According to MACE-MPA-0 (machine-learned potential), O(i)× in rutile ruthenia (24-atom cell, Ru-rich growth conditions) has an energy of formation of 4.09 eV. According to GGA-PBEsol, a (100) film of LaZnSbO (about 8 Å thick (on the ordered crystal's own axes), with Bi for the outermost Sb) has an ionization potential (IP) of 2.84 eV. According to LDA, ordered Ta0.5Nb0.5Cl4 (C2) has a bulk modulus B0 of 25 GPa. At the GGA-PBE level, the (100) surface of GeSi5 (Imm2) (5.8 Å film, hydrogen-capped) shows an ionization potential (IP) of 4.84 eV. According to GGA-PBEsol, the (010) surface of C1 Ge3 Pb2 Si1 Sn1 (Amm2) (thickness t = 16.6 Å) has an electron work function of 4.33 eV. According to AM05, Vac(Ru)× in O4 Ru1 Ti1 (P-421m) (24-atom host supercell) (remark: doubtful: the average over energy may be far from the value at the Fermi level itself, and can even change the other way) has an electronic DOS in a window of about ±0.4 eV centered on the Fermi energy of 0.503 states/eV per atom. At the MACE-MPA-0 (machine-learned potential) level, Vac(W)× (3-fold site) in Al2 C4 Ti3 W3 (P-3m1) (48-atom supercell, elemental reference states) shows an energy of formation of 3.46 eV. At the GGA-PBEsol level, Vac(Al)× (4-fold site) in Al4 O8 Sn1 (C2/m) (26-atom host supercell) shows a calculated largest Eg near the Fermi energy of 3.258 eV and a calculated gap between the highest occupied and lowest unoccupied levels of 0.000 eV.